Simulation summary

We ran r²SCAN+rVV10 on Ba2PdGa [R3m] and found that its ΔE_f is -0.5 eV per atom.
When Ba2AmSbO6 [R-3] is calculated with DFT-r2SCAN, the ΔE_f is -2.7 eV per atom.
We ran DFT-r2SCAN on Hf4InAlC2 [P-3m1] and found that its ΔE_f is -0.8 eV per atom.
We ran DFT-r2SCAN on Ag7As [Fm-3m] and found that its ΔE_f is 0.1 eV per atom.
We ran r²SCAN+rVV10 on Cs3YbBr6 [P4_2/m] and found that its ΔE_f is -2.1 eV per atom.
We ran DFT-r2SCAN on Sc4Co3Ag [P4/mmm] and found that its ΔE_f is -0.3 eV per atom.
When In2Po5 [C2/m] is calculated with r²SCAN+rVV10, the ΔE_f is -0.2 eV per atom.
We ran r²SCAN+rVV10 on Cs4V2Se7 [C2/m] and found that its ΔE_f is -1.2 eV per atom.
We ran r²SCAN+rVV10 on PdRh3Se8 [C2/m] and found that its ΔE_f is -0.4 eV per atom.
When TlGeCl2F [P2_1/m] is calculated with r²SCAN+rVV10, the ΔE_f is -1.4 eV per atom.
We ran DFT-r2SCAN on YScAu2Sn2 [Pm] and found that its ΔE_f is -0.9 eV per atom.
When C5H11N3S [P2_1/c] is calculated with r²SCAN+rVV10, the ΔE_f is -0.1 eV per atom.
We ran DFT-r2SCAN on Ni2CoSi [P4/mmm] and found that its ΔE_f is -0.3 eV per atom.
We ran DFT-r2SCAN on ordered Ta0.5Nb2.5Ir [P-4m2] and found that its ΔE_f is -0.5 eV per atom.
We ran DFT-r2SCAN on NbCuGa [Amm2] and found that its ΔE_f is -0.3 eV per atom.
When Ti6PdBi2 [P-62m] is calculated with DFT-r2SCAN, the ΔE_f is -0.2 eV per atom.
We ran DFT-r2SCAN on Sr2Cu6P3 [P-62m] and found that its ΔE_f is -0.5 eV per atom.
We ran DFT-r2SCAN on MnFeB2 [Pmn2_1] and found that its ΔE_f is -0.4 eV per atom.
We ran r²SCAN+rVV10 on Tl2PbI4 [C2/m] and found that its ΔE_f is -0.7 eV per atom.
We ran DFT-r2SCAN on Sr3In2 [C2/c] and found that its ΔE_f is -0.5 eV per atom.
We ran r²SCAN+U on Cu2OF2 [Fddd] and found that its ΔE_f is -1.4 eV per atom.
When copper(II) selenite [C2/m] is calculated with r²SCAN+U+rVV10, the ΔE_f is -0.8 eV per atom. Experiment gives CuSeO3 (orthorhombic, Pbca) a formation enthalpy of -431.5 kJ/mol (298 K).
We ran DFT-r2SCAN on Sr4Ga3Sn [Pmm2] and found that its ΔE_f is -0.6 eV per atom.
When Rb2YInCl6 [P2_1/c] is calculated with r²SCAN+rVV10, the ΔE_f is -2.2 eV per atom.